Computed values

Q: What does DFT (r2SCAN) give for a Zn atom (bonded to 4 O; 2.77 Å from the defect) at interstitial H (charge +1; as a hydroxyl; nearest metals In at 2.4 Å, In at 2.6 Å, Zn at 2.8 Å, Zn at 2.8 Å and Ga at 2.8 Å) in amorphous InGaZnO4 (cooled at 270 K/ps) (remark: not checked against measurements; a learned potential made the glass; without the cell's charged background, about 0.2 eV higher per unit of positive charge; with the core hole its sign may differ)?
A: The Zn 1s XPS binding energy shift (initial-state approximation) referenced to the mean of all Zn sites in the defect-free film is -0.01 eV and the initial-state Zn 1s core-level shift (CLS) from the same atom's binding energy in the pristine structure is 0.21 eV.